DFT results

Zn5Se3Te2 (Imm2), (100) face, 4.1 Å film | DFT-PBEsol | E_vac − E_CBM: 3.20 eV
HfO2 (P42/nmc), (100) surface, 8.9 Å film | revPBE | E_vac − E_CBM: 1.83 eV [measured: HfO2 (phase not stated): electron affinity 2.5 eV]
GeBiSbTe4 (R3m), sheet, 1 layer | HSE06@PBE (remark: doubtful) | E_vac − E_CBM: 4.11 eV
Zn4S3Se (Cm), (010) surface, 5.9 Å film | DFT (LDA) | E_vac − E_CBM: 3.75 eV
A-type lutetium sesquioxide, (0001) face, 5.8 Å film | PBE+D3(BJ) | E_vac − E_CBM: 3.04 eV [measured: Lu2O3 (Ia-3): electron affinity 2 eV]
BiSnSbTe4, two-dimensional (2D) nanosheet | DFT-PBE | E_vac − E_CBM: 4.36 eV
γ-tin difluoride, (101) face, 8.6 Å film | DFT-PBEsol | E_vac − E_CBM: 2.50 eV
zinc monosulfide, slab cut parallel to the (10-10) plane, about 10 Å thick, with O for the outermost S | DFT (LDA) | E_vac − E_CBM: 4.57 eV
Li4Cl3Br (R-3m), (11-20) face, 3.7 Å film | DFT-PBEsol | E_vac − E_CBM: 1.36 eV
SnGe (P63mc), (11-20) face, 6.5 Å film, hydrogen-capped | PW91 | E_vac − E_CBM: 3.61 eV
boron nitride (Fmm2), two-dimensional (2D) nanosheet, 3 layers | DFT-r2SCAN | E_vac − E_CBM: 1.55 eV [measured: BN (cubic, F-43m): electron affinity -0.3 eV]
ilmenite lithium metaniobate, (10-11) face, 4.3 Å film | vdW-DF2 | E_vac − E_CBM: 4.27 eV [measured: LiNbO3 (R3c): electron affinity 1.5 eV]
SnHfO4 (Cmmm), (010) face, 6.8 Å film | DFT (LDA) | E_vac − E_CBM: 5.29 eV
Ca3SrO4 (C2/m), (010) face, 5.2 Å film | DFT-PBEsol | E_vac − E_CBM: 1.79 eV
Cd2AsCl (P3m1), (11-20) surface, 6.8 Å film | PBE+D3(BJ) | E_vac − E_CBM: 4.19 eV
Al3AsSb2 (Imm2), (010) surface, 6.4 Å film | DFT-PBEsol | E_vac − E_CBM: 5.07 eV
SiS2 (P42/nmc), sheet, 3 layers | RPBE+D3 | E_vac − E_CBM: 3.96 eV
LiPN2 (I-42d), (110) surface, 9.7 Å film | DFT-r2SCAN | E_vac − E_CBM: 3.01 eV
wurtzite GaP (P63mc), (11-20) surface, 3.9 Å film | WC | E_vac − E_CBM: 3.74 eV [measured: GaP (cubic, F-43m): electron affinity 4 eV]
arsenious sulfide, point defect V_S× (site 2 of 2) in a sheet, 30-atom cell | DFT-PBEsol | E_vac − E_CBM: 3.94 eV
antimony orthophosphate (P21/m), (010) face, 7.3 Å film | PBE+D3 | E_vac − E_CBM: 3.00 eV
ZnHg4Se5 (R3m), (11-20) face, 6.4 Å film | LAK | E_vac − E_CBM: 4.37 eV
GaIn3Se4 (Pm), two-dimensional (2D) nanosheet, 2 layers | PBE+D3 (remark: doubtful) | E_vac − E_CBM: 4.46 eV
2H-plumbous iodide (P-3m1), two-dimensional (2D) nanosheet, 2 layers | RPBE | E_vac − E_CBM: 3.61 eV
KF (Fm-3m), (001) surface, 16.0 Å film | DFT-HSE06 | E_vac − E_CBM: 0.82 eV
t-zirconium(IV) oxide, (100) face, 5.4 Å film | DFT-PBE | E_vac − E_CBM: 2.30 eV [measured: ZrO2 (phase not stated): electron affinity 2.4 eV]
Sn2SiGeS8, two-dimensional (2D) nanosheet | DFT (LDA) | E_vac − E_CBM: 6.01 eV
PbCl2-type ThS2 (Pnma), (001) surface, 4.3 Å film | r2SCAN+D3(BJ) | E_vac − E_CBM: 3.63 eV
LaRbCl4 (R-3m), (11-20) face, 7.6 Å film | PBE+D3(BJ) | E_vac − E_CBM: 2.80 eV
magnesium antimonate (P42/mnm), (100) face, 9.5 Å film | PBE0@PBE | E_vac − E_CBM: 5.71 eV
low cristobalite (silicon(IV) oxide), (100) face, 7.6 Å film | DFT-PBE | E_vac − E_CBM: 2.41 eV [measured: SiO2 (amorphous): electron affinity 0.9 eV (298 K)]
MgLiAs (P4/nmm), (100) face, 7.9 Å film | rev-vdW-DF2 | E_vac − E_CBM: 3.67 eV